At the r2SCAN level, YScPd4Sn2 [R-3m] shows an a-axis length of 4.657 Å, a lattice parameter c of 23.61 Å, a density of 8.953 g/cm³, an average nearest-neighbour interatomic distance of 2.791 Å and a minimum interatomic distance of 2.693 Å. According to HSE06, beryllium substituting for palladium in CsCl-type PdIn (sublattice concentration 1/16) has a near-Fermi-level density of states (DOS, window half-width ≈ 0.4 eV) of 0.269 states/eV per atom. According to r2SCAN, the (001) surface of indium niobate [C2/m] (13.3 Å thin film) has an ionization potential (IP) of 8.55 eV. According to MS0, hafnium substituting for tungsten in WAl5 [P6_322] (sublattice concentration 1/6) (remark: doubtful: it includes the strain energy of another functional's geometry) has a substitution energy of -0.04 eV. At the r2SCAN+rVV10 level, RuPtNi2Al2 [P4mm] shows a near-Fermi-level density of states (DOS, window half-width ≈ 0.4 eV) of 0.827 states/eV per atom. According to r2SCAN, Pt substituting for Co (site 6 of 7) in Ir5Rh2Co7 [P3m1] (14.3% Pt) (remark: doubtful) has a total magnetic moment per cell of 14.62 Bohr magnetons. According to PET-OMat-S+D3(BJ) (machine-learned potential), a sheet of Sc2BiSbTe6 [Pm] (1 layer) has an enthalpy of formation of -0.59 eV per atom. According to rev-vdW-DF2, zinc substituting for magnesium in Mg2TaPt3 [P4/mmm] (sublattice concentration 1/8) has a near-Fermi-level density of states (DOS, window half-width ≈ 0.4 eV) of 0.416 states/eV per atom.